Computed values

CdZn4SSe4(100) slab (#44), film thickness 6.1 Å | HSE06@PBE | theoretical minimum direct energy gap 2.749 eV